Simulation summary

According to RPBE, N_i at the Σ5 (210)[001] STGB in fcc Cu (one N atom per 0.14 nm² of GB area, tension normal to the GB at 0 K, lateral lattice parameters fixed, 30-site bicrystal, minimum width 3.6 Å, GB spacing 12 Å) (remark: not checked against measurements; the boundary with N gave way in part first, so it may depend much on the loading steps) has a change in ideal tensile strength (ITS) with respect to the undoped grain boundary of -17.1 %.